First-principles data

Ag2SrSe2 in #139
functional: DFT (r2SCAN)
calculated band gap: 0.9 eV

Ga2PdTm in #63
functional: DFT (r2SCAN)
elastic constant (C11): 195 GPa
elastic constant (C12): 69.3 GPa
elastic constant (C13): 100 GPa
elastic constant (C22): 197 GPa
elastic constant (C23): 66.0 GPa
elastic constant (C33): 155 GPa

MgGa2GeO6 in C2/c
functional: DFT (r2SCAN)
electrons per atom (filled shells, Ga 4s): 0.5
band centre from the valence band top (filled shells, Ga 4s): -5.55 eV
electrons per atom (filled shells, Ga 4p): 0.7
band centre from the valence band top (filled shells, Ga 4p): -3.47 eV
electrons per atom (filled shells, Ge 4s): 0.6
band centre from the valence band top (filled shells, Ge 4s): -7.41 eV

PtRh3Sr2As4 in #115
functional: DFT (r2SCAN)
states at Fermi level with spin-orbit coupling: 0.57 per eV per atom

PtFe3Nb2 in #194
functional: DFT (r2SCAN)
interband ε2 (0.5 eV): 131
interband ε2 (0.75 eV): 82
interband ε2 (1 eV): 53
interband ε2 (1.25 eV): 41
interband ε2 (1.5 eV): 35
interband ε2 (2 eV): 25

C14H38N8NiO12 in P-1
functional: hybrid DFT (HSE06)
calculated band gap: 3.0 eV

RaCdF4 in Cmc21
functional: r²SCAN shifted to the HSE06 gap
onset of direct absorption at 1 per μm: 6.73 eV
calculated onset above band gap: 0.90 eV
onset of direct absorption at 10 per μm: 7.37 eV
direct absorption at 589 nm: 0.00 per μm
efficiency of an ideal solar cell 0.5 μm thick by direct absorption: 0.0 %

half-Heusler SnPtTh
functional: DFT (r2SCAN)
mean Bader basin volume (Th): 23.4 Å³
mean Bader basin volume (Pt): 27.7 Å³
mean Bader basin volume (Sn): 27.4 Å³